Calculated properties

| compound | symmetry | system | method | remark | net spin moment of the cell [μB] | largest spin moment on one atom [μB] |
|---|---|---|---|---|---|---|
| wolframite-type MnMoO4 | P2/c | Ga substituting for Mn, 1 in 4 | vdW-DF-C09 | not the ground state | 14 | 4.069 |